DFT results

## SrZn2F6 (C2/m)
PBEsol results
min. optical phonon freq. at Γ (imag. as negative): 72.41 cm^-1

## Ag<sub>2</sub>V<sub>2</sub>TiS<sub>6</sub> (C2/m)
PET-MAD-S 1.6 (machine-learned potential) results
min. optical phonon freq. at Γ (imag. as negative): 31.53 cm^-1

## BeZn<sub>3</sub>S<sub>4</sub> (I-42m)
PBEsol results
min. optical phonon freq. at Γ (imag. as negative): 100.5 cm^-1

## Rb<sub>2</sub>PdF<sub>3</sub>Cl (Amm2)
PBEsol results
min. optical phonon freq. at Γ (imag. as negative): 66.77 cm^-1

## ZrGeSSe3 (Cmc21)
rVV10 results
min. optical phonon freq. at Γ (imag. as negative): 38.39 cm^-1

## Sc<sub>3</sub>Rh<sub>2</sub> (P-3m1)
PET-OMat-S (machine-learned potential) results
min. optical phonon freq. at Γ (imag. as negative): 125.2 cm^-1

## Ta<sub>2</sub>MoGa (P4/mmm)
PBEsol results
min. optical phonon freq. at Γ (imag. as negative): 109.4 cm^-1

## Bi3SbTe2 (C2/c)
SevenNet-0 (machine-learned potential) results
remark: doubtful: it relaxed to a cell whose proportions differ from the given one's by over 8%
min. optical phonon freq. at Γ (imag. as negative): -43.31 cm^-1

## VMoAs4 (Cm)
PET-OMat-S (machine-learned potential) results
min. optical phonon freq. at Γ (imag. as negative): 131.9 cm^-1

## ZrTiGe (P-62m)
PBEsol results
min. optical phonon freq. at Γ (imag. as negative): 137.5 cm^-1

## IrCo<sub>3</sub>Ni<sub>2</sub> (P3m1)
PET-OMat-S (machine-learned potential) results
min. optical phonon freq. at Γ (imag. as negative): 69.48 cm^-1

## Cd<sub>4</sub>ZnS<sub>5</sub> (R3m)
PET-OMat-S+D3(BJ) (machine-learned potential) results
min. optical phonon freq. at Γ (imag. as negative): 28.40 cm^-1

## In3GaAl2N6 (C2)
PET-OMat-S+D3(BJ) (machine-learned potential) results
min. optical phonon freq. at Γ (imag. as negative): 121.3 cm^-1

## Rb<sub>2</sub>LiIrH<sub>6</sub> (P-3m1)
PBEsol results
min. optical phonon freq. at Γ (imag. as negative): 58.05 cm^-1

## SrInN (P4/nmm)
PET-MAD-S 1.6 (machine-learned potential) results
min. optical phonon freq. at Γ (imag. as negative): 85.07 cm^-1

## SrCuAs (P-6m2)
PET-OMat-S (machine-learned potential) results
min. optical phonon freq. at Γ (imag. as negative): 109.9 cm^-1

## Fe<sub>2</sub>PtPd (P4/mmm)
PBEsol results
min. optical phonon freq. at Γ (imag. as negative): 60.88 cm^-1

## PbSnSSe (R-3m)
MACE-MPA-0 (machine-learned potential) results
min. optical phonon freq. at Γ (imag. as negative): 16.49 cm^-1

## Ti<sub>5</sub>GaSb<sub>2</sub> (I4/mcm)
PBEsol results
min. optical phonon freq. at Γ (imag. as negative): 87.87 cm^-1

## RhAu<sub>2</sub>Zn<sub>3</sub> (P4/mmm)
PET-OMat-S (machine-learned potential) results
min. optical phonon freq. at Γ (imag. as negative): 45.57 cm^-1

## TaCo<sub>6</sub>Al<sub>5</sub> (Cmmm)
r²SCAN results
remark: doubtful
min. optical phonon freq. at Γ (imag. as negative): 147.6 cm^-1

## SrAg<sub>2</sub>Te<sub>2</sub> (I4/mmm)
PBEsol results
min. optical phonon freq. at Γ (imag. as negative): 58.97 cm^-1

## VCoSi (R-3m)
PBEsol results
min. optical phonon freq. at Γ (imag. as negative): 187.1 cm^-1

## Mn<sub>5</sub>Fe<sub>2</sub> (C2/c)
MEAM (force field) results
min. optical phonon freq. at Γ (imag. as negative): 106.0 cm^-1